* orthorhombic Ca1 Sb2 Zn2 (space group Amm2, orthorhombic), tin dopant on an antimony site (SnSb) (8-fold site), 1 in 12: r2SCAN+SOC (remark: doubtful: it includes the strain energy of another functional's geometry) substitution energy 0.82 eV
* Au2 Pt3, thin (0001)-oriented layer, about 12 Å thick ({111} on the underlying cubic axes), with Ni for the outermost Pt: DFT-r2SCAN (remark: doubtful) net moment 0.40 μB/atom